Computed values

We ran DFT-HSE06 on a-HfO$_{2}$/a-Al$_{2}$O$_{3}$ interface with a nearby oxygen vacancy (1.9 Å into the a-HfO$_{2}$ layer from interface 1, bonded to 3 Hf, E$_{F}$ at E$_{V}$(a-HfO$_{2}$), reference: O$_{2}$ molecules) (remark: one site in one model; not checked against measurements) and found that its formation energy, charge state +1 is 2.55 eV, its formation energy, charge state 0 is 6.49 eV, its formation energy, charge state -1 is 10.94 eV and its formation energy, charge state -2 is 15.40 eV.
We ran DFT-r2SCAN on W diffusion by exchange with a vacancy in tantalum(III) nitride (P$\bar{6}$2m, hexagonal) (on the Ta sublattice, in a pair with one Ta vacancy) (remark: this method missed its lab check; may not be converged with the cell's size; a lower path may be missing) and found that its activation energy for diffusion with a frozen-in vacancy concentration is 3.95 eV.